Simulation summary

| crystal | space group | method | atomic volume [Å3/atom] |
|---|---|---|---|
| rhombohedral ordered In0.6Ga0.4P0.4As0.6 | R3m, rhombohedral | GGA-PBEsol | 25 |